We ran r2SCAN+rVV10 on Hg2GeSe4 (space group I-4) and found that its energy of formation is -0.28 eV per atom.
When LiNi2Al4 (space group R-3m) is calculated with PBEsol, the energy of formation is -0.48 eV per atom.
We ran PBEsol on Sc4Nb5C4N5 (space group P-3m1, trigonal) and found that its energy of formation is -1.36 eV per atom.
We ran HSE06 on double perovskite bismuth iron chromium oxide and found that its energy of formation is -1.55 eV per atom.
When MgAl2SiAs4 (space group P-42m) is calculated with r2SCAN, the energy of formation is -0.47 eV per atom.
We ran r2SCAN on La2SiP2S2 (space group Imma) and found that its energy of formation is -1.17 eV per atom.
We ran r2SCAN on PbAl2O4 (space group Ama2) and found that its energy of formation is -2.70 eV per atom.
We ran HSEsol on zinc-blende magnesium sulphide and found that its energy of formation is -1.57 eV per atom. In experiments on MgS (Fm-3m), the formation enthalpy is -346 kJ/mol (298.15 K).
We ran r2SCAN+rVV10 on Y8CoAl7W8O48 (space group P1, triclinic) and found that its energy of formation is -3.10 eV per atom.
When KSbSe2 (space group C2/c, monoclinic) is calculated with r2SCAN+rVV10, the energy of formation is -0.81 eV per atom.
When Zn4Ga5Al3O16 (space group R-3m, rhombohedral) is calculated with r2SCAN, the energy of formation is -2.33 eV per atom.
We ran r2SCAN on Cs2HfWB2O9 (space group Pna21, orthorhombic) and found that its energy of formation is -2.73 eV per atom.
We ran r2SCAN+rVV10 on CsRbBiSb (space group P212121) and found that its energy of formation is -0.54 eV per atom.
We ran r2SCAN on Ti2Nb3Co4CuGe4Si (space group I-4m2, tetragonal) and found that its energy of formation is -0.54 eV per atom.
When Tb4CoFeAlCrO12 (space group P-1) is calculated with r2SCAN+rVV10, the energy of formation is -3.15 eV per atom.
We ran r2SCAN on SmNiB4 (space group Pbam, orthorhombic) and found that its energy of formation is -0.51 eV per atom.
When Co2Al4O9 (space group P-3c1, trigonal) is calculated with r2SCAN, the energy of formation is -2.61 eV per atom.
We ran r2SCAN+U on CaYNbVO6 (space group Pc, monoclinic) and found that its energy of formation is -3.25 eV per atom.
When Pt2SnS6 (space group P-31m) is calculated with r2SCAN+rVV10, the energy of formation is -0.49 eV per atom.
When Sr3LaP3 (space group R3c, rhombohedral) is calculated with r2SCAN+rVV10, the energy of formation is -1.46 eV per atom.
We ran rev-vdW-DF2 on CaO2 (space group Cmce) and found that its energy of formation is -2.15 eV per atom. Experiment gives CaO2 (CaC2 type, I4/mmm) a formation enthalpy of -157.5 kcal/mol (298 K).
We ran r2SCAN+rVV10 on Be6SnTe8 (space group P-42m, tetragonal) and found that its energy of formation is -0.38 eV per atom.
When Sc3AlTa4O16 (space group P-1, triclinic) is calculated with r2SCANh, the energy of formation is -3.38 eV per atom.
We ran r2SCAN on aluminum trifluoride (space group Fd-3m, cubic) and found that its energy of formation is -3.85 eV per atom. Experiment gives AlF3 (R-3c) a formation enthalpy of -1510.4 kJ/mol (single crystal, 298.15 K, fluorine combustion calorimetry).
We ran r2SCAN on ThMn3CoP12 (space group R-3, rhombohedral) and found that its energy of formation is -0.55 eV per atom.
When MgTi(BO3)2 (space group R-3, rhombohedral) is calculated with r2SCAN+U, the energy of formation is -2.97 eV per atom.
We ran HSE06 on molybdic oxide (space group P31c, trigonal) and found that its energy of formation is -1.81 eV per atom. As measured, MoO3 (orthorhombic MoO3 type, Pnma) has a formation enthalpy of -180.3 kcal/mol, or -1.955 eV/atom (298 K).
We ran r2SCAN+rVV10 on NiPtS2Br2 (space group P-3m1, trigonal) and found that its energy of formation is -0.56 eV per atom.
When CuHg (space group P213) is calculated with r2SCAN, the energy of formation is 0.21 eV per atom.
When CoZn2Sn (space group P42/mnm, tetragonal) is calculated with r2SCAN+rVV10, the energy of formation is 0.08 eV per atom.
We ran PBEsol on CsTa6S8 (space group P-6, hexagonal) and found that its energy of formation is -1.13 eV per atom.
When HfTiPt6 (space group P63/mmc, hexagonal) is calculated with r2SCAN, the energy of formation is -1.03 eV per atom.